DFT results

compound & symmetry & case & method & electronic density of states near the Fermi level (within about 0.4 eV) [states/eV per atom] \\
\hline
Ti5In2 & C2/m & Cd substituting for In, 1 in 8 & DFT-PBEsol & 1.161 \\